Simulation summary

## Sr2Fe3O6Cl (space group P21)
r2SCAN meta-GGA results
density: 3.49 g/cm³
energy above competing phases: 38 meV/atom
cohesive energy: 5.21 eV/atom

## Zr2Pt2BeSi (space group No. 26)
r2SCAN meta-GGA results
density: 10.72 g/cm³
energy above competing phases: 4 meV/atom
cohesive energy: 6.27 eV/atom
states at Fermi level: 0.55 per eV per atom

## PbReO3 (space group No. 167)
r2SCAN meta-GGA results
density: 11.51 g/cm³
energy above competing phases: 107 meV/atom
cohesive energy: 5.16 eV/atom

## RbPaF6 (space group No. 67)
r2SCAN meta-GGA results
density: 4.96 g/cm³
energy above competing phases: -37 meV/atom
cohesive energy: 5.45 eV/atom

## Ba3Dy4O9 (space group No. 155)
HSE06 hybrid DFT results
density: 7.37 g/cm³

## SrZnBiF (space group P4/nmm)
r2SCAN meta-GGA results
density: 6.94 g/cm³
energy above competing phases: 13 meV/atom
cohesive energy: 3.47 eV/atom

## SrMg3Pd2 (space group No. 191)
r2SCAN meta-GGA results
density: 4.70 g/cm³
energy above competing phases: 43 meV/atom
cohesive energy: 3.01 eV/atom
states at Fermi level: 0.43 per eV per atom

## CsBeAsO4 (space group No. 216)
r2SCAN meta-GGA results
density: 4.17 g/cm³
energy above competing phases: 67 meV/atom
cohesive energy: 4.70 eV/atom

## alpha-tellurium(IV) oxide, spin polarization neglected
r2SCAN+U results
density: 5.86 g/cm³
experimental value: TeO2 (paratellurite, P41212): density = 6 g/cm³ (293 K)

## MgTiIrAl (space group F-43m)
r2SCAN meta-GGA results
density: 8.06 g/cm³
energy above competing phases: 6 meV/atom
cohesive energy: 5.01 eV/atom

## Co2RuO4 (space group No. 74)
r2SCAN meta-GGA results
density: 6.71 g/cm³
energy above competing phases: 87 meV/atom
cohesive energy: 5.04 eV/atom
states at Fermi level: 0.39 per eV per atom

## NaLiAu2P2 (space group No. 164)
DFT (PBE) results
density: 6.72 g/cm³
energy above competing phases: 88 meV/atom
cohesive energy: 2.95 eV/atom
states at Fermi level: 0.61 per eV per atom

## Cr3Ru5As4 (space group No. 6)
DFT (PBE) results
density: 9.11 g/cm³
energy above competing phases: 84 meV/atom
cohesive energy: 4.94 eV/atom
states at Fermi level: 0.37 per eV per atom

## Gd2CoGe2 (space group No. 12)
r2SCAN meta-GGA results
density: 8.44 g/cm³
energy above competing phases: 1 meV/atom
cohesive energy: 4.84 eV/atom
states at Fermi level: 0.42 per eV per atom

## BaNi2As4 (space group No. 71)
r2SCAN meta-GGA results
density: 6.25 g/cm³
energy above competing phases: 53 meV/atom
cohesive energy: 3.81 eV/atom
states at Fermi level: 0.27 per eV per atom

## Na2NiSe2 (space group No. 12)
r2SCAN+rVV10 results
density: 3.97 g/cm³
energy above competing phases: 46 meV/atom
cohesive energy: 3.36 eV/atom

## K3W2Mo2O12 (space group No. 123)
r2SCAN meta-GGA results
density: 6.14 g/cm³
energy above competing phases: 24 meV/atom
cohesive energy: 5.64 eV/atom
states at Fermi level: 0.19 per eV per atom

## lithium beryllium phosphate (LiBePO4) (space group No. 82)
DFT (PBE) results
density: 2.60 g/cm³
energy above competing phases: -28 meV/atom
cohesive energy: 5.52 eV/atom

## SrNi2(PO4)2·2H2O (space group No. 12)
r2SCAN+U results
density: 3.95 g/cm³

## Cu3V2F12 (space group No. 2)
r2SCAN+U results
density: 4.34 g/cm³
states at Fermi level: 0.174 per eV per atom

## BaPd2InF (space group No. 129)
r2SCAN+rVV10 results
density: 7.49 g/cm³
cohesive energy: 4.48 eV/atom
states at Fermi level: 0.32 per eV per atom

## Mg3MnTe4 (space group P-4m2)
r2SCAN+rVV10 results
density: 4.04 g/cm³
energy above competing phases: 3 meV/atom
cohesive energy: 3.27 eV/atom

## Ra3Mn4O9 (space group No. 187)
r2SCAN+U results
density: 7.71 g/cm³
energy above competing phases: 70 meV/atom

## Ba2Cr3CoAs4 (space group C2/m)
r2SCAN meta-GGA results
density: 5.46 g/cm³
energy above competing phases: 100 meV/atom
cohesive energy: 3.68 eV/atom
states at Fermi level: 0.38 per eV per atom